Computed values

Calculations on KMgPO4 (I-4) with HSE06 yield a theoretical min. direct gap of 6.52 eV, a calculated density of 2.37 g/cm3 and an energy relative to the most stable decomposition products of 36 meV/atom.
With HSE06, we obtain for TaOF<sub>3</sub> (R3m) a theoretical min. direct gap of 6.73 eV.
Calculations on VO (Cm) with r2SCAN+U yield a theoretical min. direct gap of 2.11 eV.
With HSE06, we obtain for RbCsTe (F-43m) a theoretical min. direct gap of 3.00 eV.